{"compound": "Fe3PS6", "space_group": "Cm", "method": "r2SCAN+rVV10", "density [g/cm³]": 3.09, "energy above competing phases [meV/atom]": 159, "cohesive energy [eV/atom]": 4.05}
{"compound": "trigonal AuMoN", "space_group": "P3m1", "method": "DFT (r2SCAN)", "density [g/cm³]": 13.03, "energy above competing phases [meV/atom]": 181, "cohesive energy [eV/atom]": 4.80, "states at Fermi level [per eV per atom]": 0.34}